formula, space group, case, functional, remark, E_form [eV]
InAu₁₄Pd, "Amm2, orthorhombic", "neutral Vac(Au) defect (site 1 of 7), 32-atom cell, from the pure elements", DFT (LDA), doubtful: it includes the strain energy of another functional's geometry, 1.4